Simulation summary

bare TiN(100), C atom (in C4H10O3P; bonded to 2 H, C and P) of reacted BuPO3H2 (split into C4H10O3P (on Ti) and H (on Ti)), coverage 0.56 per nm²
functional: r2SCAN ΔSCF on r2SCAN+rVV10 geometries
remark: not checked against measurements; other products may be lower
initial-state part of the C 1s shift (relative to C bonded to 2 H, C and P in gaseous BuPO3H2, after adding the adsorbate-free surface's work function): -0.86 eV